{"compound": "TeTi", "space_group": "F-43m, #216", "method": "DFT (PBEsol)", "formation energy [eV per atom]": -0.07}
{"compound": "Ge4Ni3Pd", "space_group": "Pm, #6", "method": "DFT-LDA", "formation energy [eV per atom]": -0.36}
{"compound": "FeMnNi6", "space_group": "P4/mmm, #123", "method": "DFT (PBEsol)", "formation energy [eV per atom]": -0.09}
{"compound": "Tl2ClI", "space_group": "Amm2", "method": "DFT (PBEsol)", "formation energy [eV per atom]": -0.82}
{"compound": "Sn2Si2CGe3", "space_group": "Pm", "method": "r2SCAN meta-GGA", "formation energy [eV per atom]": 0.24}
{"compound": "Ge5N8Si", "space_group": "R-3m, #166", "method": "DFT (PBE)", "formation energy [eV per atom]": -0.07}
{"compound": "Pr3Ni4Ge4", "space_group": "Immm", "method": "DFT (PBE)", "formation energy [eV per atom]": -0.70}
{"compound": "GeMoSi", "space_group": "I4mm, #107", "method": "LAK", "remark": "doubtful: it includes the strain energy of another functional's geometry", "formation energy [eV per atom]": -0.18}
{"compound": "GaNaTe2", "space_group": "P4/mmm, #123", "method": "DFT (PBEsol)", "formation energy [eV per atom]": -0.30}
{"compound": "Ag2MnAlF7", "space_group": "Ima2", "method": "PBE+U", "formation energy [eV per atom]": -2.67}
{"compound": "ZnCdAl", "space_group": "P4mm", "method": "SevenNet-0 (machine-learned potential)", "formation energy [eV per atom]": 0.07}
{"compound": "TaSiC2", "space_group": "P3m1", "method": "r2SCAN meta-GGA", "remark": "doubtful: it includes the strain energy of another functional's geometry", "formation energy [eV per atom]": -0.11}
{"compound": "CsSe6Te2", "space_group": "R-3m, #166", "method": "DFT (PBEsol)", "formation energy [eV per atom]": -0.07}
{"compound": "Bi2Pd3S2", "space_group": "R-3m, #166", "method": "SevenNet-l3i5 (machine-learned potential)", "formation energy [eV per atom]": -0.30}
{"compound": "CrLiMg6O8", "space_group": "P4/mmm, #123", "method": "PBE+U", "formation energy [eV per atom]": -2.87}
{"compound": "PbTe2Zn", "space_group": "P3m1, #156", "method": "r2SCAN meta-GGA", "remark": "doubtful: it includes the strain energy of another functional's geometry", "formation energy [eV per atom]": -0.40}
{"compound": "Mg2O2SSe", "space_group": "R3m, #160", "method": "r2SCAN meta-GGA", "remark": "doubtful: it includes the strain energy of another functional's geometry", "formation energy [eV per atom]": -1.29}
{"compound": "Ti4Mo2CN", "space_group": "P-3m1", "method": "SevenNet-0 (machine-learned potential)", "remark": "doubtful: it relaxed to a cell whose proportions differ from the given one's by over 8%", "formation energy [eV per atom]": -0.79}
{"compound": "SrCaZr2O6", "space_group": "Fm-3m", "method": "SCAN", "formation energy [eV per atom]": -3.56}
{"compound": "CGe7", "space_group": "P3m1, #156", "method": "PET-MAD-S 1.6 (machine-learned potential)", "formation energy [eV per atom]": 0.34}
{"compound": "AlH4Tl", "space_group": "P4/mmm, #123", "method": "DFT (PBE)", "formation energy [eV per atom]": 0.13}
{"compound": "O8Si3Zr", "space_group": "Pm, #6", "method": "MACE-MPA-0 (machine-learned potential)", "formation energy [eV per atom]": -2.88}
{"compound": "stannite CdCu2Se4Sn", "space_group": "I-42m, #121", "method": "DFT (PBE)", "remark": "doubtful: it includes the strain energy of another functional's geometry", "formation energy [eV per atom]": -0.37}
{"compound": "Ge2O3Zn", "space_group": "C2/m, #12", "method": "DFT (PBEsol)", "formation energy [eV per atom]": -1.21}